Calculated properties

According to AM05, GePtO4 (P2/m) has a lowest zone-centre optic mode frequency (negative when imaginary) of 174.2 cm⁻¹.

At the r2SCAN level, FeCu4S4 (I-42m) (+3% uniaxial strain along [001], other dimensions held) shows a lowest zone-centre optic mode frequency (negative when imaginary) of 86.28 cm⁻¹.